{"formula": "AgSnCl7", "sg": "C2/m", "xc": "r²SCAN+rVV10", "net spin moment [μB per atom]": 0.00}